First-principles data

formula; space group; method; cell volume per atom [Å³ per atom]
CaSn2Se3; I4/mmm, tetragonal; mBEEF; 27.3